{"formula": "gaseous ZnEt(NHMe)", "case": "name: ethyl(methylamido)zinc", "xc": "r2SCAN-D4//ωB97X-D3(BJ)", "remark": "not checked against measurements; the ion is at best metastable", "AEA [eV]": -0.26, "anion vertical electron detachment energy (VEDE) [eV]": 0.53}
{"formula": "gaseous TaCl4(C2H4)", "case": "name: tetrachloro(ethylene)tantalum", "xc": "ωB97M-V//ωB97X-D3(BJ)", "remark": "not checked against measurements", "AEA [eV]": 3.20}
{"formula": "gaseous BOF", "case": "name: fluorooxoboron", "xc": "r2SCAN-D4//ωB97X-D3(BJ)", "remark": "not checked against measurements; the ion is at best metastable", "AEA [eV]": 0.10, "anion vertical electron detachment energy (VEDE) [eV]": 1.30}
{"formula": "gaseous PH2(SiH3)", "case": "name: (silyl)phosphine", "xc": "CCSD(T)//ωB97X-D3(BJ)", "remark": "not checked against measurements; the ion is at best metastable", "AEA [eV]": -0.63, "anion vertical electron detachment energy (VEDE) [eV]": 0.59}
{"formula": "gaseous GeCl(PH3)", "case": "name: chloro(phosphine)germanium", "xc": "ωB97M-V//ωB97X-D3(BJ)", "remark": "not checked against measurements; a ground state's spin is unsure", "adiabatic electron affinity (anion is a weakly bound complex of fragments) [eV]": 0.93}
{"formula": "gaseous HfBr(NMe2)3", "case": "name: bromotris(dimethylamido)hafnium", "xc": "PBE0-D3(BJ)//ωB97X-D3(BJ)", "remark": "not checked against measurements; the ion is at best metastable; a dipole-bound anion wouldn't show in this basis", "AEA [eV]": -0.32}
{"formula": "gaseous NbO(OH)", "case": "name: hydroxooxoniobium", "xc": "r2SCAN-D4//ωB97X-D3(BJ)", "remark": "not checked against measurements; a ground state's spin is unsure", "AEA [eV]": 1.06, "anion vertical electron detachment energy (VEDE) [eV]": 1.24}
{"formula": "gaseous AlH2(NH2)", "case": "name: amidodihydridoaluminium", "xc": "CCSD(T)//ωB97X-D3(BJ)", "remark": "not checked against measurements; the ion is at best metastable", "AEA [eV]": -0.18, "anion vertical electron detachment energy (VEDE) [eV]": 0.47}